NiAlS<sub>2</sub> (I-42d)
functional: r2SCAN+SOC
max. abs. orbital moment on a single atom: 0.113 Bohr magnetons

Co3NiCu2 (P-6m2)
functional: HISS
magnetic moment per atom: 1.02 μB/atom